Q: What does PBEsol give for Sc2PdZn intermetallic (space group No. 123)?
A: The density of states within about 0.4 eV of the Fermi level is 0.728 states/eV per atom and the highest zone-centre vibration of the computed cell is 253.5 cm⁻¹.

Task: estimate the WC result for In3Al2GaP6 (space group C2/m).
Answer: density of states within about 0.4 eV of the Fermi level 0.457 states/eV per atom

Task: estimate the HSEsol result for VCu2Te2S2 (space group No. 35).
Answer: density of states within about 0.4 eV of the Fermi level 0.327 states/eV per atom

Task: estimate the PBEsol result for zirconium aluminum boride (Zr4AlB7) (space group No. 187).
Answer: density of states within about 0.4 eV of the Fermi level 0.117 states/eV per atom, shear modulus (Hill average) 195.2 GPa, Young's modulus (Hill average) 451.2 GPa, highest zone-centre vibration of the computed cell 790.4 cm⁻¹, Poisson's ratio (Hill average) 0.155 and longitudinal speed of sound in a polycrystal 9.017 km/s

Q: What does LDA give for tantalum vanadium selenide (Ta5VSe4) (space group No. 65) (remark: doubtful)?
A: The density of states within about 0.4 eV of the Fermi level is 0.547 states/eV per atom.

Q: What does mBEEF give for ruthenium zinc silicide (Ru3Zn2Si) (space group No. 10)?
A: The density of states within about 0.4 eV of the Fermi level is 0.881 states/eV per atom.

Q: What does HSE06 give for scandium aluminum gallium nitride (Sc6AlGaN2) (space group No. 225)?
A: The density of states within about 0.4 eV of the Fermi level is 0.372 states/eV per atom, the shear modulus (Hill average) is 97.34 GPa, the Young's modulus (Hill average) is 229.4 GPa, the highest zone-centre vibration of the computed cell is 520.7 cm⁻¹, the energy of mixing from Sc3GaN and Sc3AlN in the Pm-3m structure is 0.547 meV/atom and the Poisson's ratio (Hill average) is 0.179.

Q: What does r2SCAN+D4 give for hcp elemental magnesium (space group No. 194)?
A: The density of states within about 0.4 eV of the Fermi level is 0.342 states/eV per atom.

Task: estimate the LDA result for Ti4Bi2Sb5As (space group Amm2) (+2.4% biaxial strain in the (010) plane).
Answer: density of states within about 0.4 eV of the Fermi level 0.507 states/eV per atom, energy relative to the unstrained cell 14.19 meV/atom and mean in-plane stress, positive in tension 4.268 GPa

Q: What does PBEsol give for Ba4MnZn3Ge4 (space group I-42m)?
A: The density of states within about 0.4 eV of the Fermi level is 0.321 states/eV per atom, the spin polarisation near the Fermi level is 3.86 %, the shear modulus (Hill average) is 22.98 GPa, the Young's modulus (Hill average) is 55.66 GPa, the elastic constant C11 is 83.60 GPa and the elastic constant C12 is 1.79 GPa.

Q: What does vdW-DF-cx give for In3Cr2NiO6 (space group C2/m) (remark: not the ground state)?
A: The density of states within about 0.4 eV of the Fermi level is 0.456 states/eV per atom, the spin polarisation near the Fermi level is 85.44 % and the largest spin moment on one atom is 2.563 μB.

Q: What does r2SCAN give for MnPtNi4 (space group P2/m)?
A: The density of states within about 0.4 eV of the Fermi level is 0.784 states/eV per atom, the spin polarisation near the Fermi level is -52.14 % and the largest spin moment on one atom is 3.813 μB.

Q: What does PBEsol give for MgCu4P2 (space group P42/mnm) (-2.4% biaxial strain in the (001) plane, other dimensions held)?
A: The density of states within about 0.4 eV of the Fermi level is 0.161 states/eV per atom, the energy relative to the unstrained cell is 13.95 meV/atom and the mean in-plane stress, positive in tension is -7.411 GPa.

Task: estimate the rMS-RPBEl result for BaSrIn2Al2 intermetallic (space group No. 99).
Answer: density of states within about 0.4 eV of the Fermi level 0.322 states/eV per atom

Task: estimate the PBEsol result for GeSi5C5Sn (space group No. 156) ((0001) biaxial strain, ε∥ = +1.6%, ε⊥ = 0).
Answer: density of states within about 0.4 eV of the Fermi level 0.119 states/eV per atom and mean in-plane stress, positive in tension 5.599 GPa

Q: What does r2SCAN give for silver indium ditelluride (AgInTe2) (space group No. 12)?
A: The density of states within about 0.4 eV of the Fermi level is 0.431 states/eV per atom and the highest zone-centre vibration of the computed cell is 134.0 cm⁻¹.